Q: What does PBE0-D3(BJ)/SMD//B3LYP-D4 with no outer waters give for the aqueous conversion of [V(C6H4O2)(H2O)4]⁺ (octahedral, triplet, ligand bound by 2 phenolic O) to [V(C6H5O2)(OH)(H2O)3]⁺ (octahedral, triplet, ligand bound by 1 phenolic O and 1 phenolic OH, protonated at coordinated phenolic O) (balanced by liquid water; ligand, in any protonation state: catecholate) (remark: not checked against measurements)?
A: The change in standard Gibbs free energy at 25 °C is 16.0 kJ/mol.

Q: What does PBE0-D3(BJ)/SMD//B3LYP-D4 with no outer waters give for the aqueous conversion of [TaO(C9H6NO)(OH)3]⁻ (distorted octahedral, singlet, ligand bound by 1 phenolic O and 1 ring N) to [Ta(C9H6NO)(OH)5]⁻ (octahedral, singlet, ligand bound by 1 phenolic O) (balanced by liquid water; ligand, in any protonation state: 8-hydroxyquinolinate) (remark: not checked against measurements)?
A: The change in standard Gibbs free energy at 25 °C is 34.7 kJ/mol.

Q: What does r2SCAN-D4/SMD//B3LYP-D4 with no outer waters give for the aqueous conversion of [Ru(C5H7O2)(OH)3(H2O)] (octahedral, triplet, ligand bound by 2 carbonyl O) to [Ru(C5H7O2)(OH)3(H2O)] (octahedral, singlet, ligand bound by 2 carbonyl O) (ligand, in any protonation state: acetylacetonate) (remark: not checked against measurements)?
A: The change in standard Gibbs free energy at 25 °C is 30.0 kJ/mol.

Q: What does r2SCAN-D4/SMD//B3LYP-D4 with no outer waters give for the aqueous conversion of [Ce(O2)(H2O)7]²⁺ (distorted tricapped trigonal prismatic, singlet, ligand bound by 2 O) to [Ce(O2)(H2O)5]²⁺ (pentagonal bipyramidal, singlet, ligand bound by 2 O) (balanced by liquid water; ligand, in any protonation state: peroxide) (remark: not checked against measurements)?
A: The change in standard Gibbs free energy at 25 °C is 14.4 kJ/mol.

Q: What does ωB97M-V/SMD//B3LYP-D4 with no outer waters give for the aqueous conversion of [Mn(C2H5NO2)(OH)(H2O)4]²⁺ (octahedral, quintet, ligand bound by 1 carboxyl O, protonated at amine N) to [Mn(C2H5NO2)(OH)(H2O)3]²⁺ (octahedral, quintet, ligand bound by 2 carboxyl O, protonated at amine N) (balanced by liquid water; ligand, in any protonation state: glycinate) (remark: not checked against measurements)?
A: The change in standard Gibbs free energy at 25 °C is 19.6 kJ/mol.

Q: What does r2SCAN-D4/SMD//B3LYP-D4 with no outer waters give for the aqueous conversion of [Hf(C2H3NO2)(OH)4]²⁻ (distorted octahedral, singlet, ligand bound by 1 O on N and 1 carbonyl O) to [Hf(C2H4NO2)(OH)5]²⁻ (pentagonal bipyramidal, singlet, ligand bound by 1 O on N and 1 carbonyl O, protonated at amide N) (balanced by liquid water; ligand, in any protonation state: acetohydroxamate) (remark: not checked against measurements)?
A: The change in standard Gibbs free energy at 25 °C is 9.8 kJ/mol.

Q: What does r2SCAN-D4/SMD//B3LYP-D4 with no outer waters give for the aqueous conversion of [Ti(C3H2O4)(H2O)4]⁺ (octahedral, doublet, ligand bound by 2 carboxyl O) to [Ti(C3H3O4)(OH)(H2O)3]⁺ (octahedral, doublet, ligand bound by 2 carboxyl O, protonated at carboxyl O) (balanced by liquid water; ligand, in any protonation state: malonate) (remark: not checked against measurements)?
A: The change in standard Gibbs free energy at 25 °C is 11.5 kJ/mol.

Q: What does ωB97M-V/SMD//B3LYP-D4 with no outer waters give for the aqueous conversion of [Sc(C2H5O7P2)(H2O)4] (pentagonal bipyramidal, singlet, ligand bound by 3 phosphoryl O, protonated at alcohol O and phosphoryl O) to [Sc(C2H6O7P2)(OH)(H2O)3] (octahedral, singlet, ligand bound by 2 phosphoryl O, protonated at alcohol O and phosphoryl O ×2) (balanced by liquid water; ligand, in any protonation state: 1-hydroxyethane-1,1-diphosphonate) (remark: not checked against measurements)?
A: The change in standard Gibbs free energy at 25 °C is 8.1 kJ/mol.

Q: What does r2SCAN-D4/SMD//B3LYP-D4 with no outer waters give for the aqueous conversion of [Mg(C4H5O6)(H2O)5]⁺ (octahedral, singlet, ligand bound by 1 carboxyl O, protonated at alcohol O ×2 and carboxyl O) to [Mg(C4H5O6)(H2O)3]⁺ (octahedral, singlet, ligand bound by 1 alcohol OH and 2 carboxyl O, protonated at alcohol O, carboxyl O and coordinated alcohol O) (balanced by liquid water; ligand, in any protonation state: L-tartrate) (remark: not checked against measurements)?
A: The change in standard Gibbs free energy at 25 °C is 5.7 kJ/mol.

Task: estimate the r2SCAN-D4/SMD//B3LYP-D4 with no outer waters result for the aqueous conversion of [Fe(C6H6NO6)(H2O)2] (distorted octahedral, sextet, ligand bound by 1 amine N and 3 carboxyl O) to [Fe(C6H6NO6)(H2O)3] (capped octahedral, sextet, ligand bound by 1 amine N and 3 carboxyl O) (balanced by liquid water; ligand, in any protonation state: nitrilotriacetate) (remark: not checked against measurements).
Answer: change in standard Gibbs free energy at 25 °C 3.4 kJ/mol

Task: estimate the PBE0-D3(BJ)/SMD//B3LYP-D4 with no outer waters result for the aqueous conversion of [Fe(C7H6N2)(H2O)5]³⁺ (octahedral, sextet, ligand bound by 1 ring N, protonated at ring N) to [Fe(C7H6N2)(H2O)6]³⁺ (pentagonal bipyramidal, sextet, ligand bound by 1 ring N, protonated at ring N) (balanced by liquid water; ligand, in any protonation state: benzimidazole) (remark: not checked against measurements).
Answer: change in standard Gibbs free energy at 25 °C 51.7 kJ/mol

Task: estimate the LC-ωPBE-D3(BJ)/SMD//B3LYP-D4 with no outer waters result for the aqueous conversion of [Sr(C2H7O7P2)(H2O)7]⁺ (capped square antiprismatic, singlet, ligand bound by 2 phosphoryl O, protonated at alcohol O and phosphoryl O ×3) to [Sr(C2H7O7P2)(H2O)4]⁺ (pentagonal bipyramidal, singlet, ligand bound by 1 alcohol OH and 2 phosphoryl O, protonated at coordinated alcohol O and phosphoryl O ×3) (balanced by liquid water; ligand, in any protonation state: 1-hydroxyethane-1,1-diphosphonate) (remark: not checked against measurements).
Answer: change in standard Gibbs free energy at 25 °C -28.6 kJ/mol

Q: What does r2SCAN-D4/SMD//B3LYP-D4 with no outer waters give for the aqueous conversion of [Zr(C7H5O2)(OH)3(H2O)2] (distorted octahedral, singlet, ligand bound by 1 carboxyl O) to [Zr(C7H5O2)(OH)3(H2O)3] (capped octahedral, singlet, ligand bound by 1 carboxyl O) (balanced by liquid water; ligand, in any protonation state: benzoate) (remark: not checked against measurements)?
A: The change in standard Gibbs free energy at 25 °C is 28.4 kJ/mol.

Q: What does ωB97M-V/SMD//B3LYP-D4 with 12 explicit outer waters and a learned potential's vibrations give for the aqueous conversion of [Cr(C2HO4)(H2O)4]²⁺ (octahedral, quartet, ligand bound by 2 carboxyl O, protonated at carboxyl O) to [Cr(C2HO4)(H2O)5]²⁺ (octahedral, quartet, ligand bound by 1 carboxyl O, protonated at carboxyl O) (balanced by liquid water; ligand, in any protonation state: oxalate) (remark: not checked against measurements; unsure by about 10 kJ/mol)?
A: The change in standard Gibbs free energy at 25 °C is 15.0 kJ/mol.

Task: estimate the PBE0-D3(BJ)/SMD//B3LYP-D4 with no outer waters result for the aqueous conversion of [WCl(OH)3(H2O)2] (distorted octahedral, triplet) to [WOCl(OH)(H2O)3] (octahedral, singlet) (balanced by liquid water) (remark: not checked against measurements).
Answer: change in standard Gibbs free energy at 25 °C 57.2 kJ/mol

Q: What does PBE0-D3(BJ)/SMD//B3LYP-D4 with no outer waters give for the aqueous conversion of [Hg(C3H2O4)(OH)(H2O)]⁻ (T-shaped, singlet, ligand bound by 1 carboxyl O) to [Hg(C3H2O4)(OH)]⁻ (T-shaped, singlet, ligand bound by 2 carboxyl O) (balanced by liquid water; ligand, in any protonation state: malonate) (remark: not checked against measurements)?
A: The change in standard Gibbs free energy at 25 °C is 3.0 kJ/mol.